DFT results

Calculations on intermetallic CaScZn4 (space group F-43m, No. 216) with DFT (r2SCAN) yield an absorptive part of the interband relative permittivity at 0.5 eV of 65, an absorptive part of the interband relative permittivity at 0.75 eV of 44, an absorptive part of the interband relative permittivity at 1 eV of 46, an absorptive part of the interband relative permittivity at 1.25 eV of 44, an absorptive part of the interband relative permittivity at 1.5 eV of 22 and an absorptive part of the interband relative permittivity at 2 eV of 9.1.
Calculations on the rubidium silver carbide RbAgC2 (space group P4/mmm, No. 123) with r2SCAN shifted to the HSE06 gap yield an optical absorption edge at 1 μm⁻¹ (direct transitions only) of 3.76 eV, a calculated absorption onset relative to the band gap of 0.15 eV, an optical absorption edge at 10 μm⁻¹ (direct transitions only) of 3.91 eV, a coefficient of direct absorption for 589 nm light of 0.00 per μm and an ideal PCE at 0.5 μm absorber thickness (direct transitions only) of 0.3 %.
Calculations on ZrIr4Zn2Ge (space group P4/mmm) with DFT (r2SCAN) yield an unsigned quadrupole coupling constant (QCC) of Ge of 2.74 MHz and a Ge NQR frequency ν_NQR (highest line) of 0.457 MHz.
Calculations on the rubidium neptunium fluoride Rb2NpF8 (space group I4/mmm, No. 139) with hybrid DFT (HSE06) yield a calculated energy gap of 3.26 eV.